ZnSnO3 in R32, neutral H interstitial, 40-atom cell, from the pure elements by HSE06 hybrid DFT (remark: doubtful: it includes the strain energy of another functional's geometry) -> ΔE_f 1.43 eV
Ta2Nb4As3P3 in Cm, neutral P-on-As antisite (next to 2 Nb and 4 Ta), 36-atom cell, from the pure elements by r2SCAN meta-GGA -> ΔE_f -0.67 eV
tetragonal K₂NiBr₅ in #107, neutral interstitial H atom (Hᵢ), 32-atom cell, μ_i = μ_i(pure element) by DFT (PBEsol) -> ΔE_f 0.10 eV
UAsSb in P4/nmm, neutral U vacancy, 24-atom cell, from the pure elements by DFT-LDA (remark: doubtful: it includes the strain energy of another functional's geometry) -> ΔE_f 3.04 eV
rhombohedral SnGe₃ in #160, neutral Ge antisite on the Sn site (GeSn) (site 1 of 2), supercell size: 32 atoms, chemical potential limit: Ge-rich by HSE06 hybrid DFT (remark: doubtful: it includes the strain energy of another functional's geometry) -> ΔE_f 0.13 eV
monoclinic Sc₄InAl₂N₇ in #8, neutral vacant Sc site (VSc) (site 4 of 4), 42-atom cell, μ_i = μ_i(pure element) by DFT-LDA (remark: doubtful: it includes the strain energy of another functional's geometry) -> ΔE_f 9.20 eV
BaCuAs in P63/mmc, neutral Cu interstitial, 24-atom cell, from the pure elements by SG4 (remark: doubtful: it includes the strain energy of another functional's geometry) -> ΔE_f 1.84 eV
Zr6AuSn2 in P31m, neutral Au-on-Zr antisite (13-fold site), 27-atom cell, from the pure elements by DFT (PBEsol) -> ΔE_f 1.15 eV
trigonal GaAl₃As₄ in #156, neutral vacant Al site (VAl) (site 1 of 6), 64-atom cell, μ_i = μ_i(pure element) by DFT (PBEsol) -> ΔE_f 3.77 eV
cubic HfMn₄Ga in #216, neutral Ga antisite on the Hf site (GaHf), 24-atom cell, μ_i = μ_i(pure element) by SevenNet-l3i5 (machine-learned potential) -> ΔE_f 1.66 eV
rhombohedral Co₂Pd₃ in #166, neutral vacant Co site (VCo), supercell size: 35 atoms, chemical potential limit: Pd-rich by MACE-MPA-0 (machine-learned potential) -> ΔE_f 1.58 eV
Zr4GaC2 in Cmcm, neutral Zr vacancy (4-fold site), 42-atom cell, from the pure elements by r2SCAN meta-GGA -> ΔE_f 6.28 eV
monoclinic ScAlNb₂O₈ in #8, neutral Al antisite on the Nb site (AlNb) (5-fold site), 36-atom cell, μ_i = μ_i(pure element) by MS-B86bl (remark: doubtful: it includes the strain energy of another functional's geometry) -> ΔE_f 4.34 eV
triclinic Mg₂Cd₂Zn₃S₇ in #1, neutral Zn antisite on the Cd site (ZnCd) (site 2 of 2), 28-atom cell, μ_i = μ_i(pure element) by DFT-LDA (remark: doubtful: it includes the strain energy of another functional's geometry) -> ΔE_f -0.02 eV
tetragonal Y₂PdGa₇ in #99, neutral vacant Ga site (VGa) (site 5 of 5), 30-atom cell, μ_i = μ_i(pure element) by r2SCAN meta-GGA -> ΔE_f 0.04 eV
monoclinic Sn₅Ge₈Si in #8, neutral vacant Ge site (VGe) (site 6 of 8), 42-atom cell, μ_i = μ_i(pure element) by BEEF-vdW (remark: doubtful: it includes the strain energy of another functional's geometry) -> ΔE_f 0.38 eV